Benchmark for TlCuF3 (I4/mcm)

Lattice constant c. Measurements give 7.866 Å (tetragonal distorted perovskite). Calculations give 7.847 Å with DFT (r2SCAN).

Lattice constant a. Experiment gives 6.083 Å (tetragonal distorted perovskite). Calculations give 6.021 Å with DFT (r2SCAN).